Calculations on Al7N2P4As (space group R3m) (on the lattice of Ga7N2P4As) with HSE yield a calculated minimum direct band gap of 0.516 eV.

Calculations on Zn3CdSe3Te (space group Pmm2, #25) (+2.4% uniaxial strain along [010]) with Stillinger-Weber (force field) (remark: without LO-TO splitting) yield a maximum zone-center phonon frequency (no LO-TO splitting) of 314 1/cm.

Calculations on CsRb3Tl2In2Te4 (space group Pm) with HSE yield an average electron effective mass of 0.41 m₀.

With GGA-PBEsol, we obtain for K2Li4BiSb (space group Pmm2) (-0.75% uniaxial strain along [001]) an energy difference ΔE with respect to the unstrained lattice of 0.054 meV atom⁻¹ and a uniaxial stress σ (positive in tension) of -0.085 GPa.

With LDA, we obtain for WNbTi2N2 (space group P4mm, #99) an electronic DOS in a window of about ±0.2 eV centered on the Fermi energy of 0.814 states/eV per atom.

With GW (G₀W₀@HSE06), we obtain for Zn2HgCdS4 (space group Cm, #8) a calculated bandgap energy of 2.34 eV.

Calculations on Ca2Zn2SeTe3 (space group Cm) with PET-MAD-S 1.6 (machine-learned potential) (remark: without LO-TO splitting) yield a maximum zone-center phonon frequency (no LO-TO splitting) of 234 1/cm.

Calculations on Si2SnGe (space group Cc) (+1% uniaxial strain along [001]) with SevenNet-0 (machine-learned potential) (remark: without LO-TO splitting) yield a maximum zone-center phonon frequency (no LO-TO splitting) of 425 1/cm.

With WC, we obtain for RhNiCu2 (space group Fm-3m) a V/N of 12.0 Å^3/atom.

With GGA-PBEsol, we obtain for Ir2RuW (space group P4/mmm, #123) an elastic tensor component C13 of 250.5 GPa, an elastic tensor component C33 of 616.2 GPa, an elastic tensor component C44 of 288.2 GPa, a polarization-averaged intraband plasma energy of 5.763 eV, a Drude plasma frequency for light polarized in the basal plane of 5.571 eV and a Drude plasma energy ħω_p along the c axis of 6.131 eV.

With r²SCAN, we obtain for CdZnGe2Bi4 (space group I-4, #82) (-3% biaxial strain in the (001) plane) a strain perpendicular to the (001) plane of 3.592 %.

With MACE-MPA-0 (machine-learned potential), we obtain for AgLaMgSi2 (space group I-4m2, #119) a lowest zone-center optical phonon frequency (negative if imaginary) of 91.19 1/cm.